Computed values

RhNi2Sn in P4/mmm, tetragonal; HSE06; formation energy from the elements -0.35 eV/atom